DFT results

When BaAl2ZrO6 [No. 155] is calculated with DFT-PBE, the lattice constant a is 5.401 Å, the c is 13.31 Å, the calculated density is 5.606 g/cm³ and the mean nearest-neighbor separation is 2.017 Å.